Computed values

With DFT-PBE, we obtain for Fe3Co2Ni (P4/mmm) (+2% uniaxial strain along [001]) a magnetic moment of 2.03 μB/atom.